Crystal & Space group & Case & Theory & Remark & Isotropic ⁶⁹Ga hyperfine coupling a [MHz] & Axial ⁶⁹Ga hyperfine coupling b (A∥ = a + 2b) [MHz] \\
\hline
wurtzite GaN & P6$_{3}$mc, No. 186 & arsenic-for-nitrogen substitution (AsN), charge +1, spin 1/2, about C1 symmetry, nucleus: Ga with 3 N at 1.91 to 1.93 Å and 1 As at 2.31 Å, 2.31 Å from the atom with the most spin & HSE06 hybrid DFT & the isotropic part lacks core polarization & -65.7 & 15.0 \\